We ran RPBE+D4 on Mg diffusion along the coincidence interface of Cu(111) with two sheets of graphene (matched at 12:13 surface cells, rotated by 16.1°, graphene strained by -1.5% and -1.5%) (remark: the same calculation in r2SCAN missed its lab check; an idealized interface; its electronic state is unsure; its dispersion energy is unsure) and found that its Mg_Cu–V_Cu pair migration barrier along [-101] is 0.83 eV, its Mg_Cu–V_Cu pair migration barrier along [1-21] is 0.83 eV, its activation energy for migration of the Mg interstitial or interstitialcy along [-101] is 0.00 eV and its activation energy for migration of the Mg interstitial or interstitialcy along [1-21] is 0.00 eV.

When an ordered monolayer of the phosphonic acid C10H6F17O3P (R-PO(OH)2 → RPO3H* + H*, R = 1H,1H,2H,2H-perfluorodecyl, H* on a surface anion) on bare La2O3(0001) in its hexagonal polymorph (2.99 molecules per nm², 2 per cell) is calculated with r2SCAN+rVV10 on rev-vdW-DF2 geometries (remark: this kind of calculation missed its lab check; such changes were mostly too negative; protons moved, so the layer isn't quite the equation's product; includes a rearrangement of the surface), the coating-induced vacuum level shift without band bending is 1.30 eV.

We ran r2SCAN with HSE06 band edges on the Mn interstitial in cubic perovskite SrTiO3 (in the growth that favours it most, with chemical potentials relative to the elements of 0 eV for Mn) (remark: a lower state may be missing; not checked against measurements) and found that its defect formation energy ΔH_D,q (q = +4, E_F = E_V) is -5.65 eV, its defect formation energy ΔH_D,q (q = +3, E_F = E_V) is -4.93 eV, its defect formation energy ΔH_D,q (q = +2, E_F = E_V) is -2.63 eV and its defect formation energy at mid-gap is 0.07 eV.

We ran PBEsol on randomly placed F atoms on Mo sites in Mo [Im-3m] (3.0 per 100 lattice sites) (remark: many defects may have changed form on relaxing) and found that its typical F–F nearest-neighbor distance is 5.75 Å, its typical shortest F–Mo distance for each F atom is 2.19 Å and its typical Mo–Mo nearest-neighbor distance is 2.67 Å.

When the nearest metal to an H on metal at an O vacancy holding one H (charge +1) in amorphous In-Ga-Zn oxide (In:Ga:Zn = 1:1:2) is calculated with HSE06 on r2SCAN geometries (remark: such values missed their lab check; a learned potential made the glass; some sites include a lasting rearrangement of the glass), the ⁶⁷Zn nuclear quadrupole coupling constant C_Q (mean absolute value, 12 sites with Zn in that position) is 23.9 MHz, the unsigned ⁶⁷Zn QCC (C_Q), min. over 12 Zn sites is 13.3 MHz, the maximum magnitude of the ⁶⁷Zn quadrupolar coupling constant C_Q over 12 sites where that atom is Zn is 42.1 MHz, the 1σ dispersion in the magnitude of C_Q (e²qQ/h) for ⁶⁷Zn over 12 zinc sites is 7.5 MHz, the gallium-71 quadrupolar coupling magnitude C_Q averaged across 9 sites where the atom is gallium is 13.3 MHz and the smallest magnitude of the ⁷¹Ga quadrupole coupling constant C_Q over 9 sites where the metal is Ga is 6.5 MHz.

When a Bi atom occupying a Ti lattice site in anatase TiO2 (charge 0, spin 1/2, about D2d symmetry, nucleus: Ti with 6 O at 1.93 to 1.97 Å, 3.17 Å from the atom with the most spin, mean of 4 alike) is calculated with r2SCAN on HSE06 geometries (remark: this charge is never the stable one; in a test radical the isotropic part was over 25% off the all-electron value), the ⁴⁷Ti Fermi contact term a_iso is 2.30 MHz and the ⁴⁷Ti anisotropic hyperfine coupling b (A∥ = a + 2b) is 0.40 MHz.

We ran PBEsol on r2SCAN geometries on Ta migration by the vacancy mechanism in IrAl [Pm-3m] (on Ir's site, paired with a vacancy of Ir) (remark: not checked against measurements; an upper bound; activation energies built on it missed their lab check) and found that its barrier to long-range 3D migration is 4.69 eV and its highest transition-state energy among the impurity hops, referenced to the ground-state impurity–vacancy complex is 2.86 eV.

When a Sb atom occupying a Ga lattice site in CuAu-I ordered In0.5Ga0.5As [P-4m2] (net spin 0 μB at charge +2 and 1 μB at charge +1) is calculated with r2SCAN + one-dimensional multiphonon theory with HSE06 coupling (remark: such values missed their lab check badly, and real capture can be far faster), the direct multiphonon-emission cross section for conduction-band electron capture at 300 K, q = +2 is 1e-13 cm².

When Al on Hf's site next to Nb on Hf's site in monoclinic HfO2 [P21/c] (charge +1, spin 1/2, about C1 symmetry, nucleus: O with 1 Al at 1.84 Å and 2 Hf at 2.04 to 2.14 Å, 2.65 Å from the atom with the most spin) is calculated with r2SCAN on HSE06 geometries (remark: a lower, rearranged state exists; in a test radical the isotropic part was over 25% off the all-electron value), the ¹⁷O isotropic hyperfine coupling constant is -12.4 MHz and the ¹⁷O anisotropic hfi parameter (A∥ − a)/2 is -11.2 MHz.

When the band of the rock of CH2 bonded to two C (mixed with the rock of CH3 bonded to C; the lower in wavenumber of 2 such; one mode per cell) at the reacting site after the step Ru(EtCp)2 → C14H17Ru* + H* (Ru(EtCp)2 dissociates at a C-H bond of an ethyl's CH3) on Ir(111)-(2×2)-O (fcc hollow, 1/4 ML) (1.0 nm² cell) is calculated with r2SCAN+rVV10 (remark: such values missed their lab check in r2SCAN+rVV10; the product may have lower forms), the harmonic frequency is 784 cm^-1.

When a single Co adatom on Au(111) under 3% of biaxial tension is calculated with r2SCAN+rVV10, the adatom–Au bond length (shortest) at the most stable site is 2.49 Å, the vertical distance above the outermost atom of the clean surface, at the minimum-energy site is 1.57 Å, the QTAIM (Bader) charge at the minimum-energy site is 0.50 e, the adatom local spin magnetic moment, magnitude, by Hirshfeld analysis at the energetically most favorable site is 2.19 Bohr magnetons and the hcp-site energy referenced to the fcc site is 0.035 eV.

When a S atom occupying an O lattice site in α-Al2O3 (charge +1, spin 1/2, about C2 symmetry, nucleus: Al with 6 O at 1.84 to 2.06 Å, 4.74 Å from the atom with the most spin, mean of 2 alike) is calculated with DD-PBE0 on HSE06 geometries (remark: this charge is never the stable one; the isotropic part lacks core polarization), the isotropic ²⁷Al HFCC is 1.98 MHz and the ²⁷Al anisotropic hyperfine constant b (A∥ = a + 2b) is 1.02 MHz.

When a Tc atom occupying a Ga lattice site in β-Ga2O3 (charge +1, spin 3/2, on the Ga site with 6 O at a mean 2.00 Å, about Cs symmetry, nucleus: Ga with 4 O at 1.82 to 1.89 Å, 3.36 Å from the atom with the most spin) is calculated with PBEsol on HSE06 geometries (remark: the isotropic part lacks core polarization), the ⁶⁹Ga isotropic hyperfine coupling is 17.5 MHz and the axial hyperfine coupling constant b of ⁶⁹Ga (with A∥ = a + 2b) is 1.16 MHz.

When a Ga dangling bond (backed by three N) with added SH near the interface of HfO2 on GaN(0001) (0.7 Å into the GaN from interface 1, the Ga face, (0001), of GaN against HfO2) is calculated with HSE06 (remark: one site in one model; the site was built around H, so may be tight; a lower structure may be missing; the passivant also bonds to other atoms; its depth differs with its charge; not checked against measurements), the passivation reaction energy (negative if exothermic) exchanging atoms with orthorhombic S8 and H2 molecules (Fermi level at mid-gap of GaN) is -0.70 eV and the passivation energy ΔE_pass with H2S as precursor and 1/2 H2 as by-product (negative = exothermic), E_F at midgap of GaN is -0.27 eV.

We ran rev-vdW-DF2 on the reaction Pt(Cp)* → Pt* + (Cp)* on Pt(111) and found that its Pt-C separation at the saddle point for the dissociating bond is 2.49 Å, its magnitude of the imaginary vibrational wavenumber at the saddle point, slab kept rigid is 85 cm^-1, its q_ads(TS), net Bader charge is 0.06 e and its change in forward activation energy on including zero-point energy is -0.07 eV.

We ran PBE0-D3(BJ)//ωB97X-D3(BJ) on the product complex of the gas-phase protolysis Ti(N(CH3)2)2Cl2 + HCl → Ti(N(CH3)2)Cl3 + HN(CH3)2 (singlet) (remark: not checked against measurements) and found that its enthalpy relative to the separated reactants at 298 K is -121.7 kJ/mol.

We ran rev-vdW-DF2 on the reaction Mo((CH3)3CN)2(N(CH3)2)2* → Mo((CH3)3CN)(N(CH3)2)2* + (CH3)3CN* on Si-terminated tetragonal MoSi2(112) precovered with 2.4 N(CH3)2 per nm² (1.65 nm² cell) (remark: this method missed its lab check on clean surfaces' barriers; the surface itself rearranges; the layer rearranges into a higher form than its reference, and a lower one may exist) and found that its energy barrier for the surface reaction from the adsorbed initial state is 2.10 eV and its TS energy vs. gas-phase reactant is -0.08 eV.

We ran rev-vdW-DF2 on the decomposition of adsorbed Al(N(CH3)2)F to surface-bound Al(N(CH3)2) and an adsorbed fluorine atom on the Al/Ru-terminated (110) surface of RuAl and found that its Al-F separation at the saddle point for the dissociating bond is 2.88 Å, its magnitude of the imaginary vibrational wavenumber at the saddle point, slab kept rigid is 32 cm^-1, its q_ads(TS), net Bader charge is 0.22 e and its change in forward activation energy on including zero-point energy is -0.05 eV.

When CH3* on Si-terminated C54-TiSi2(111) precovered with 8.8 Si*/nm² (1.36 nm² cell) is calculated with rev-vdW-DF2, the shortest C–Si bond length between adsorbate and surface is 1.89 Å and the C-H bond length of the adsorbed species is 1.10 Å.

We ran harmonic transition-state theory on rev-vdW-DF2 on the reaction Hf(CH3)2(Cp)* → Hf(CH3)2* + (Cp)* on Hf/N-terminated HfN(100) (remark: this method missed its lab check on barriers; a much lower path may exist; no saddle, and the path may rise further) and found that its log10 k_f(200 °C) in s⁻¹ is -7.9, its log10 k_f(300 °C) in s⁻¹ is -4.2, its log10 k_f(400 °C) in s⁻¹ is -1.5 and its lg(k_rev/s⁻¹) at 300 °C, site-normalised, unit coverages is -0.6.

We ran DD-r2SCAN on a Mg atom occupying a Zr lattice site paired with a Cl atom occupying an O lattice site in monoclinic ZrO2 [P2_1/c] (in its lowest form at each charge) (remark: the supercell may bias an open shell's anisotropy; unreliable, as a carrier is only weakly bound; not checked against measurements) and found that its algebraically smallest eigenvalue of P_ij, the elastic dipole tensor, in the -2 charge state with E_F at the valence-band edge (positive if the crystal expands) is 4.1 eV, its P_2 (principal elastic dipole components ordered P_1 ≤ P_2 ≤ P_3, positive = expansive), q = -2, E_F = E_VBM is 13.9 eV and its P_max(q = -2, E_F = E_VBM), largest eigenvalue of the elastic dipole tensor (positive = expansion) is 18.6 eV.

When an N dangling bond (backed by two Si) with added CH3 near the interface of Si4O5N2 on Si(001) (4.5 Å into the amorphous Si4O5N2 from interface 2) is calculated with HSE06 (remark: one site in one model), the net magnetic moment (spin only) in charge state 0 is 0.00 Bohr magnetons.

We ran r2SCAN on r2SCAN+rVV10 geometries on a Ru atom (bonded to 7 C, and to Co of the surface) of intact adsorbed tricarbonyl(1,3-cyclohexadiene)ruthenium on bare Co(0001) (coverage 1.19 per nm²) and found that its Bader atomic charge q(Ru) in the electronic ground state is 0.59 e, its net Bader charge of the core-ionized ruthenium atom, core-hole charge included is 0.22 e and its core-hole-induced increase in the adsorbate's Bader electron count (overestimates CT) is 0.96.

When an O atom (bonded to 1 In and 3 Zn; 2.89 Å from the defect) at interstitial H (charge -1; as a hydroxyl; nearest metals Zn at 2.4 Å, In at 2.4 Å, Zn at 2.4 Å, In at 2.5 Å and Zn at 2.9 Å) in non-crystalline In–Ga–Zn oxide with [In]:[Ga]:[Zn] = 5:1:6 is calculated with r2SCAN (remark: such values missed their lab check; a learned potential made the glass; the structure isn't a minimum in HSE06; it may ionize in a larger cell; metals trap two of the electrons, and in HSE06 such forms are almost never as stable as charge +1), the ¹⁷O quadrupolar coupling constant C_Q is 1.47 MHz and the asymmetry parameter η of the electric field gradient tensor is 0.57.